F4 Fr1 I1 (I4/mcm); r²SCAN; Fr-site Vzz: 5.28 ×10²¹ V/m²; asymmetry parameter of the electric field gradient at Fr: 0.00; I-site Vzz: -223 ×10²¹ V/m²; asymmetry parameter of the electric field gradient at I: 0.00; magnitude of the I quadrupole coupling constant: 3713 MHz; highest nuclear quadrupole resonance frequency of iodine: 1114 MHz
NaPbSI (R3m); r2SCAN+rVV10; 6s-projected electron count per Pb site in the occupied bands: 2.0; Pb 6s-band center vs. VBM (occupied states): -6.75 eV; 6p-projected electron count per Pb site in the occupied bands: 1.6; 3p-projected electron count per S site in the occupied bands: 4.9; S 3p-band center vs. VBM (occupied states): -1.75 eV; 5p-projected electron count per I site in the occupied bands: 5.5
Sr2Pt4ZnGa3 intermetallic (P-4m2); r²SCAN; bare intraband plasma frequency ħω_p: 4.69 eV; smallest principal Drude plasma energy ħω_p: 3.66 eV; lowest plasmon frequency: 12.35 eV; Q_LSP (−ε′/ε″) at 633 nm: 0.67; solar absorptivity of the opaque material: 34 %; light transmittance τv of a 10 nm layer: 34 %
lithium lead plutonium selenide Li2PbPuSe4 (P2/m); r2SCAN shifted to the HSE06 gap; n∞: 3.44; high-frequency dielectric constant ε∞: 11.9; n at 589 nm: 2.89; birefringence in the long-wavelength limit: 0.649; optical birefringence at 589 nm: 0.322; optical absorption edge at 1 μm⁻¹ (direct transitions only): 0.52 eV
La3Ga3Al8 (Immm); r²SCAN; cell volume per atom: 21.0 Å^3/atom
cesium lead lanthanum oxide CsPbLaO3 (P21/m); r2SCAN+rVV10; E_f: -2.33 eV atom⁻¹
Ge1 Hg1 O4 Rb2 (I-4); r²SCAN; me* (∥ ab): 0.44 m_e; electron effective mass along c: 0.45 m_e
K2Sn(SO4)2 (R-3m); r²SCAN; S-site Vzz: -0.97 ×10²¹ V/m²; asymmetry parameter of the electric field gradient at S: 0.00; magnitude of the S quadrupole coupling constant: 1.62 MHz; highest nuclear quadrupole resonance frequency of sulfur: 0.811 MHz
yttrium iridium aluminum boride Y2Ir5AlB2 (P4/mbm); r²SCAN; minimum Ir–B interatomic distance: 2.23 Å; minimum Ir–Al interatomic distance: 2.69 Å; minimum Y–B interatomic distance: 2.72 Å
thallium silver sulfide Tl3AgS2 (C2/m); r2SCAN+rVV10; calculated direct band gap: 1.30 eV; calculated band gap in the presence of spin-orbit coupling: 0.81 eV
YSc4Mg intermetallic (P4/mmm); r²SCAN; average net Bader charge per Y atom: 0.53 e; average net Bader charge per Mg atom: -0.70 e
Pu2F5 (C2/c); r²SCAN; stiffness coefficient c46: 11.8 GPa
lithium ytterbium tungsten oxide LiYbW2O8 (P2/c); r²SCAN; electron band mass: 42.00 m_e
Zr6ZnSn2 (P-62m); r²SCAN; CIELAB lightness L*: 75; colour parameter a*: 2; b*: 6; metric chroma C*ab: 6
potassium thallium manganese bromide K4TlMn3Br12 (Im-3m); r2SCAN+U+rVV10; 3p-projected electron count per K site in the occupied bands: 6.0; K 3p-band center vs. VBM (occupied states): -13.51 eV; 6s-projected electron count per Tl site in the occupied bands: 1.6; Tl 6s-band center vs. VBM (occupied states): -4.58 eV; 6p-projected electron count per Tl site in the occupied bands: 1.2; 3d-projected electron count per Mn site in the occupied bands: 5.2
Cs1 O4 Rb1 Sb2 (C2); r2SCAN shifted to the HSE06 gap; n∞: 1.86; high-frequency dielectric constant ε∞: 3.48; n at 589 nm: 1.92; birefringence in the long-wavelength limit: 0.148; optical birefringence at 589 nm: 0.166; V-number: 20